{"formula": "LiPtSb", "sg": "Pnma, no. 62", "xc": "r²SCAN, for the best-conducting or the mean polarisation", "lowest plasmon excitation energy (polarization-averaged or polarized along the best-conducting direction) [eV]": 14.40}
{"formula": "Sc4AsS3", "sg": "I4/mmm", "xc": "r²SCAN, for the best-conducting or the mean polarisation", "remark": "above a zero of ε1 at 2.08 eV that is too damped to count", "lowest plasmon excitation energy (polarization-averaged or polarized along the best-conducting direction) [eV]": 18.97}
{"formula": "Li15Ge4", "sg": "I-43d", "xc": "r²SCAN, for the best-conducting or the mean polarisation", "remark": "above a zero of ε1 at 0.50 eV that is too damped to count", "lowest plasmon excitation energy (polarization-averaged or polarized along the best-conducting direction) [eV]": 12.21}
{"formula": "CRe2Si2Th2", "sg": "C2/m, no. 12", "xc": "r²SCAN, for the best-conducting or the mean polarisation", "lowest plasmon excitation energy (polarization-averaged or polarized along the best-conducting direction) [eV]": 17.09}
{"formula": "B4BaPt6", "sg": "P-3m1, no. 164", "xc": "r²SCAN, for the best-conducting or the mean polarisation", "lowest plasmon excitation energy (polarization-averaged or polarized along the best-conducting direction) [eV]": 14.91}
{"formula": "BaIn2Mg2", "sg": "I4/mmm, no. 139", "case": "wavelength: 300, thickness: 10", "xc": "PBEsol, for the best-conducting or the mean polarisation", "lowest plasmon excitation energy (polarization-averaged or polarized along the best-conducting direction) [eV]": 9.86}
{"formula": "In3Pt2", "sg": "P-3m1, no. 164", "xc": "r²SCAN, for the best-conducting or the mean polarisation", "remark": "above a zero of ε1 at 1.45 eV that is too damped to count", "lowest plasmon excitation energy (polarization-averaged or polarized along the best-conducting direction) [eV]": 12.25}
{"formula": "PdPo", "sg": "P6_3/mmc, no. 194", "xc": "r²SCAN, for the best-conducting or the mean polarisation", "lowest plasmon excitation energy (polarization-averaged or polarized along the best-conducting direction) [eV]": 10.62}